Calculated properties

Q: What does HSE06 ΔSCF on r2SCAN+rVV10 geometries give for a surface Si atom (bonded to 3 Si, and to Cl of the adsorbate; 0.2 Å above the adsorbate-free surface's top heavy atom) beside reacted SiCl4 (split into Cl3Si (on Si) and Cl (on Si)) on clean Si(111)(2×2), adatom–rest-atom model (adsorbed at a surface density of 0.65 × 10¹⁴ per cm²) (remark: its lab check passed, but had no case like this; the real surface's full reconstruction is left out; other products may be lower)?
A: The Si 2p3/2 core-level binding energy (CLBE, from the surface's pre-adsorption vacuum level, aligned to one measured peak) is 105.14 eV and the XPS chemical shift of Si 2p3/2 from the substrate component is 1.04 eV.